First-principles data

Calculations on Au2MoTa in Pmmm, #47 with DFT-PBEsol yield a DOS within ~0.2 eV of EF of 0.881 states/eV per atom, an average electron speed at the Fermi level of 4.317 10⁵ m/s, a Hill-averaged shear modulus GH of 79.57 GPa, a modulus of elasticity (Hill average) of 213.9 GPa, a polarization-averaged intraband plasma energy of 6.120 eV and a (ρλ)_avg over directions of 7.265 10⁻¹⁶ Ω m².
With TASK, we obtain for Ge5Si2C in P3m1 (+0.75% uniaxial strain along [11-20]) a DOS within ~0.2 eV of EF of 0.053 states/eV per atom.
With vdW-DF3-opt1, we obtain for Ta2WNi in P4/mmm a DOS within ~0.2 eV of EF of 0.938 states/eV per atom and an average electron speed at the Fermi level of 3.256 10⁵ m/s.
Calculations on SbGeSi6 in R3 with DFT-HSE06 yield a DOS within ~0.2 eV of EF of 0.271 states/eV per atom.